Task: estimate the r2SCAN+rVV10 result for Rh(001)/zircon-structured YVO4(100).
Answer: interface distance d_int 1.57 angstrom

Task: estimate the r2SCAN+rVV10 result for Bi(0001)/wolframite-structured ZnWO4(010).
Answer: interface distance d_int 2.67 angstrom

Task: estimate the r2SCAN+rVV10 result for Rh(001)/Si3N4(0001) (β-silicon nitride type).
Answer: interface distance d_int 1.53 angstrom

Task: estimate the r2SCAN+rVV10 result for Au(001)/scheelite-structured HfGeO4(001).
Answer: interface distance d_int 2.35 angstrom

Q: What does r2SCAN+rVV10 give for NiAl(110) on Zr-ended SrZrO3(010) (orthorhombic perovskite structure)?
A: The interface distance d_int is 2.17 angstrom.

Q: What does r2SCAN+rVV10 give for Au(001)/HfO2(100) (polar orthorhombic hafnia type)?
A: The interface distance d_int is 2.12 angstrom.

Q: What does r2SCAN+rVV10 give for Au(111)/bismite-structured Bi2O3(−101)?
A: The interface distance d_int is 2.31 angstrom.

Task: estimate the r2SCAN+rVV10 result for Pb(111) on NaTaO3(001) (orthorhombic perovskite structure).
Answer: interface distance d_int 2.61 angstrom

Task: estimate the r2SCAN+rVV10 result for Pd(001)/olivine-structured BeAl2O4(101).
Answer: interface distance d_int 1.32 angstrom

Task: estimate the r2SCAN+rVV10 result for Au(001)/C(110) (diamond type).
Answer: interface distance d_int 1.83 angstrom

Task: estimate the r2SCAN+rVV10 result for Cu(111) on TiSi2(001) (C49 structure).
Answer: interface distance d_int 1.95 angstrom

Task: estimate the r2SCAN+rVV10 result for Pt(001)/Al2O3(01−12) (corundum type).
Answer: interface distance d_int 2.05 angstrom

Task: estimate the r2SCAN+rVV10 result for Fe(110) on La2SiO5(−101) (X1 oxyorthosilicate structure).
Answer: interface distance d_int 1.97 angstrom

Q: What does r2SCAN+rVV10 give for Au(001)/antifluorite-structured Li2O(110)?
A: The interface distance d_int is 2.27 angstrom.

Task: estimate the r2SCAN+rVV10 result for Au(111)/monoclinic tungsten trioxide-structured WO3(001).
Answer: interface distance d_int 2.21 angstrom

Q: What does r2SCAN+rVV10 give for Re(0001)/matlockite-structured BiOCl(001)?
A: The interface distance d_int is 2.68 angstrom.

Task: estimate the r2SCAN+rVV10 result for Sr(001) on AlN(10−10) (wurtzite structure).
Answer: interface distance d_int 2.33 angstrom

Q: What does r2SCAN+rVV10 give for Os(0001)/HfO2(101) (tetragonal zirconia type)?
A: The interface distance d_int is 2.07 angstrom.

Task: estimate the r2SCAN+rVV10 result for Sn(100)/antifluorite-structured Li2O(110).
Answer: interface distance d_int 2.66 angstrom

Task: estimate the r2SCAN+rVV10 result for Al(111) on W2C(111) (ζ-Fe2N structure).
Answer: interface distance d_int 1.34 angstrom

Q: What does r2SCAN+rVV10 give for TiN(001) on La2SiO5(100) (X1 oxyorthosilicate structure)?
A: The interface distance d_int is 2.15 angstrom.

Q: What does r2SCAN+rVV10 give for Pt3Sn(111)/anti-CdI2-structured Ta2C(01−11)?
A: The interface distance d_int is 2.12 angstrom.

Task: estimate the r2SCAN+rVV10 result for Bi(0001)/matlockite-structured LaOCl(001).
Answer: interface distance d_int 2.98 angstrom

Q: What does r2SCAN+rVV10 give for Pt(111) on WSi-ended W5Si3(110) (W5Si3 structure)?
A: The interface distance d_int is 1.78 angstrom.